According to DFT (LDA), Cr2 Ni9 W1 (space group P3̄m1) has a density of states within about 0.4 eV of the Fermi level of 1.017 states/eV per atom, a spin polarisation near the Fermi level of 57.10 % and a largest spin moment on one atom of 2.347 μB.
At the DFT-HSE06 level, Mn3InC (space group Pm-3m) shows a density of states within about 0.4 eV of the Fermi level of 0.193 states/eV per atom, a spin polarisation near the Fermi level of 10.08 % and a largest spin moment on one atom of 3.886 μB.